Computed values

Compound; Symmetry; System; Functional; Remark; Surface energy per unit area [J/m2]
CsKZn2As2; P-3m1; (11-20) surface, 4.2 Å film; DFT-PBEsol; -; 0.4
Y5CS5; C2/m; (010) surface, 8.1 Å film; hybrid DFT (HSE06); doubtful: it includes the strain energy of another functional's geometry; 0.6
Ti₄Fe₅Al; #123; (110) surface, 6.2 Å film; SevenNet-l3i5 (machine-learned potential); -; 1.7
AgAuCuSn; #156; (11-20) surface, 4.2 Å film; r2SCAN+D3(BJ); doubtful: it includes the strain energy of another functional's geometry; 1.0
Fr₃As; #194; (0001) surface, 17.0 Å film; PET-MAD-S 1.6 (machine-learned potential); -; 0.2
orthorhombic CaZrO3; Pnma; (001) surface, 8.3 Å film; DFT (r2SCAN); -; 1.4
Hf2CoN2; I4/mmm; (001) surface, 11.6 Å film; DFT-PBEsol; -; 1.7
CaAu₂AgAl₂; #164; (11-20) surface, 6.6 Å film; hybrid DFT (HSE06); doubtful: it includes the strain energy of another functional's geometry; 1.1
B19 VPt; Pmma; (001) surface, 9.5 Å film; rev-vdW-DF2; doubtful: it includes the strain energy of another functional's geometry; 2.5
ordered Cd₀.₅Hg₀.₅S; #166; (10-10) surface, 5.9 Å film; DFT (r2SCAN); -; 0.3
SmOF; #62; (010) surface, 5.6 Å film; PET-OMat-S (machine-learned potential); -; 1.0
La₆GaSb₂; #189; (10-10) surface, 22.1 Å film; r2SCAN+D3(BJ)-ATM+SOC; doubtful: it includes the strain energy of another functional's geometry; 0.9
RuSeTe; #198; (001) surface, 9.2 Å film; PET-MAD-S 1.6 (machine-learned potential); -; 1.0
Ir₂RhAl₈; #71; (001) surface, 11.4 Å film; PET-OMat-S (machine-learned potential); -; 1.7
LaScNiP₂; #186; (10-10) surface, 13.8 Å film; DFT-PBEsol; -; 1.9
MgLa2Y; C2/m; (100) surface, 5.2 Å film; MACE-MPA-0 (machine-learned potential); -; 0.7